Simulation summary

Compound & Space group & Case & experimental value & Theory & Remark & Magnetic moment per atom [μB/atom] \\
\hline
CdCuO$_2$ & P3m1 & - & - & RPBE+D3 & - & 0.17 \\
Mn$_2$NCl & P3m1 & FM & - & GGA-PBE & - & 0.93 \\
NiPt & P3m1 & +1.6% (11$\bar{2}$0) biaxial strain & unstrained NiPt (disordered, Fm-3m): saturation moment per atom 0.25 μB (disordered, vibrating sample magnetometer) & GGA-PBE & - & 0.50 \\
Co$_3$PtNi$_8$ & C2/m & - & - & GGA-PBE & - & 0.88 \\
FeCoO$_3$ & R$\bar{3}$ & - & - & PBE+rVV10L & - & 0.71 \\
CrTaN$_2$ & P4/mmm & AFM, alternating (100) planes & - & GGA-PBE & - & 0.00 \\
Fe$_2$GaSb & P2$_1$ & -2.4% (001) biaxial strain & - & GGA-PBEsol & - & 0.56 \\
Zr$_2$V$_3$N$_5$ & R$\bar{3}$m & - & - & DFT-LDA & - & 0.00 \\
2H-BaMnO$_3$ & P6$_3$/mmc & +1.5% (0001) biaxial strain & - & GGA-PBEsol & - & 0.60 \\
spinel CoCr$_2$O$_4$ & Fd$\bar{3}$m & - & saturation moment per atom 0.0257 μB (spinel) & HSEsol & - & 0.43 \\
Cs$_2$Mn$_3$SiF$_{12}$ & R$\bar{3}$m & - & - & r2SCAN meta-GGA & - & 0.28 \\
AgFeHf$_2$F$_{11}$ & C2/m & - & - & r2SCAN meta-GGA & - & 0.27 \\
ordered MoVS$_{3.5}$Se$_{0.5}$ & Pm & -2% [001] uniaxial strain & - & r2SCAN+rVV10 & - & 0.15 \\
VTaO$_2$Se$_2$ & Cmmm & - & - & BLYP & - & 0.00 \\
FeOF & Pmn2$_1$ & -3.6% (001) biaxial strain & - & PBEsol+U & - & 0.00 \\
La2AlNiO6 & P4/mmm & -1% biaxial strain in the (001) plane & - & GGA-PBEsol & - & 0.02 \\
Fe$_{12}$Pt$_3$Pd & I4/mmm & - & - & GGA-PBEsol & - & 2.01 \\
B20 MnSi & P213 & - & saturation moment per atom 0.2 μB (below Curie temperature) & LDA (VWN) & - & 0.40 \\
Li$_2$IrO$_3$ & C2/m & +2% [001] uniaxial strain & - & vdW-DF-cx & - & 0.17 \\
RuFeBr$_6$ & - & isolated sheet, -0.8% equibiaxial in-plane strain & - & GGA-PBE & - & 0.61 \\
Cu$_3$ZnO$_4$ & Cmmm & - & - & GGA-PBE & - & 0.00 \\
PdNi & C2/m & - & - & rSCAN & - & 0.56 \\
V$_2$IrNiSi$_2$ & R3m & - & - & GGA-PBEsol & - & 0.16 \\
ZrVN$_2$ & P4/mmm & - & - & GGA-PBEsol & doubtful & 0.14 \\